Simulation summary

Formula & Symmetry & Method & Result \\
\hline
Sr2V3O9H & P2_1/m & r2SCAN+U & largest spin moment within a sphere 1.50 μB; mean spin splitting in the top 1 eV of filled states 0.002 eV; mean spin splitting in the bottom 1 eV of empty states 0.011 eV; best other order less best altermagnet 0.0 meV per magnetic atom \\
Mn2S3O12 & R-3 & r2SCAN+U & largest spin moment within a sphere 4.24 μB \\
FeNb3 & Pm-3n & r2SCAN & largest spin moment within a sphere 2.52 μB; best other order less best altermagnet -258 meV per magnetic atom \\
NiSeO2 & P1 & r2SCAN+U & largest spin moment within a sphere 1.61 μB \\